DFT results

Crystal  Case  Theory  Remark  Direction-averaged optical permittivity
t-HfO$_2$:Nd (P42/nmc) with 18.8% Nd on the cation sublattice and 4.69% charge-compensating V_O on the O sublattice  fully relaxed, single Hf$_{26}$Nd$_6$O$_{61}$ SQS  HSE06  not checked against measurements; the tetragonal cell is distorted, and is tetragonal only on average; nearer to cubic than to tetragonal  4.33